Calculated properties

Q: What does r²SCAN give for Al₈In₈Zn₇MgO₃₂ (102) in Fmm2?
A: The surface formation energy is 1.4 J m⁻².

Q: What does r2SCAN+rVV10 give for a neutral S vacancy in Cu2ZnSiTe3S in Cm?
A: The net moment change per monovacancy (ΔM_vac) is 0.00 μB.